DFT results

We ran LDA on a (100)-oriented surface of CS3Y4 in I4/mmm, no. 139 (13.4 Å thick) and found that its work function is 2.86 eV. We ran GGA-PBEsol on Na substituting for Mg in geikielite (MgTiO3) in R-3 (1 in 8) and found that its net spin moment of the cell is 1 μB and its largest spin moment on one atom is 0.091 μB. When a neutral Li-on-Cd antisite defect (Li(Cd)) in CdLi4P2 in R-3m, no. 166 (28 atoms per supercell, pure elements as reference) is calculated with SCAN (remark: doubtful: it includes the strain energy of another functional's geometry), the defect formation energy is 0.29 eV. We ran r²SCAN+D3(BJ) on an atomically thin sheet of Bi2BrClO2 in P4mm, no. 99 (2-layer stack) and found that its mean distance to the nearest neighbour is 2.585 Å, its height between the outermost atoms is 13.36 Å and its mean spacing of the layers is 7.872 Å. We ran GGA-PBEsol on La3LuO6 in Cm, no. 8 and found that its mean electron mass is 1.45 m_e. When Sn at the Ge position (Sn(Ge)) (6-fold site) in orthorhombic CaGe2O5 (1/8 substitution) is calculated with HSE, the calculated widest gap near the Fermi level is 4.712 eV and the calculated gap between filled and empty levels is 4.712 eV. We ran r²SCAN on a (101)-oriented surface of Mo5W4Zr in P4/mmm, no. 123 (6.2 Å thick) (remark: doubtful) and found that its density of states within about 0.2 eV of the Fermi level is 0.820 states/eV per atom. When Si substituting for Sn in Pt6PdSn in P4/mmm (1 in 4) is calculated with SG4, the density of states within about 0.4 eV of the Fermi level is 0.988 states/eV per atom.